Calculated properties

compound	symmetry	theory	remark	magnetic moment per atom [Bohr magnetons per atom]
orthorhombic Zr2Fe2GeSi	No. 26	r²SCAN	-	0.69
orthorhombic Ni23Ge6Se4	No. 21	r²SCAN	the magnetic order is undecided	0.00